Computed values

According to r²SCAN, oxygen vacancy with incorporated hydrogen near the interface between amorphous Al2O3 and the amorphous InGa3Zn2O8 beneath it (in the amorphous InGa3Zn2O8, 1.1 Å away from interface 1) (remark: one site in one model; one charge is only metastable; the passivant doesn't stay bonded at the defect; includes a wider rearrangement of the stack; an unsure charge correction; the same calculation in HSE06 missed its lab check) has an E_t − E_v (+3/+2), a-InGa3Zn2O8 of 3.11 eV.

According to r²SCAN, O vacancy with 2 added F atoms near the amorphous HfO2/amorphous InGa3Zn2O8 interface (in the amorphous HfO2, 2.0 Å away from interface 1) (remark: one site in one model; the glass itself may hold the carrier; includes a wider rearrangement of the stack; the same calculation in HSE06 missed its lab check) has an E_t − E_v (+2/0), a-InGa3Zn2O8 of 0.77 eV.